DFT results

harmonic transition-state theory on optB88-vdW//rev-vdW-DF2 run on reaction Ru(C2H4)Cp(CO)2* → RuCp(CO)2* + C2H4* on Ru(0001) (remark: the same calculation in rev-vdW-DF2 missed its lab check on barriers; the path may rise further; only an estimate, as no saddle converged) finished: log10 of the backward rate constant in s⁻¹ (300 °C, per site at unit coverages) = 7.5
harmonic transition-state theory on RPBE//rev-vdW-DF2 run on reaction Rh(EtCp)(cod)* + H* → Rh(cod)* + EtCpH* on Rh(100), EtCpH: 1-ethylcyclopentadiene, cod: 1,5-cyclooctadiene (remark: the program warned about an electronic state; only an estimate, as no saddle converged) finished: log10 of the backward rate constant in s⁻¹ (300 °C, per site at unit coverages) = -7.1
harmonic transition-state theory on RPBE//rev-vdW-DF2 run on Ir(COD)(Cp)(ads) + O(ads) → Ir(cyclo[CCH2CH2CHCHCH2CH2CH])(Cp)(ads) + OH(ads) on Ir(211), cod: 1,5-cyclooctadiene (remark: the barrier may be far too high, as the path may not begin at the reactant's lowest pose) finished: log10 of the backward rate constant in s⁻¹ (300 °C, per site at unit coverages) = -13.4